Computed values

| Compound | System | Functional | Remark | C_Q (e²qQ/h) of ¹⁷O [MHz] | EFG tensor asymmetry |
|---|---|---|---|---|---|
| amorphous InGaZnO4 (cooled at 3 K/ps) | O atom (bonded to 1 In and 2 Ga; 3.04 Å from the defect) at an O vacancy (charge 0; the missing O was bonded to 3 In and 1 Zn; nearest metals In at 1.4 Å, In at 2.0 Å, In at 2.7 Å, Zn at 2.7 Å and Ga at 3.1 Å) | DFT-r2SCAN | such values missed their lab check; a learned potential made the glass; it may ionize in a larger cell | 5.73 | 0.75 |